1. As-substituted Si3Ge (P-4m2, 1.56% of Ge atoms replaced, dopant density 1.9×10²⁰ cm⁻³), ordered alloy, neutral dopants in a periodic supercell, undoped r2SCAN lattice parameters, without SOC: TASK on r2SCAN geometries (remark: the same calculation in HSE06 missed its lab check; the sampled k-points may miss some valleys) optical mass of the pristine host at the same free-electron density with compensating jellium 0.445 m₀, unscreened Drude plasma energy with the dopants replaced by jellium at the same free-electron density 0.764 eV